Within PBEsol on HSE06 geometries, Mg on Si's site next to Sc on Si's site in 4H-SiC in P63mc (4H polytype, charge -1, spin 1, on the hexagonal site of Si and the quasi-cubic site of Si, about C1 symmetry, nucleus: Sc with 4 C at 2.10 to 2.18 Å, part of the defect, 2.1 Å from the atom with the most spin) (remark: the ground state is unsure) is found to have a Voronoi atomic spin population ρ of 0.083 electrons.
Within DD-PBE0 on HSE06 geometries, a nearest-neighbor Ca_Hf–V_O pair in baddeleyite-type hafnium(IV) oxide (charge -1, spin 1/2, on the O site with 3 Hf at a mean 2.08 Å, about C1 symmetry, nucleus: Hf with 6 O at 2.04 to 2.23 Å, 3.44 Å from the atom with the most spin) is found to have a Voronoi atomic spin population ρ of 0.228 electrons.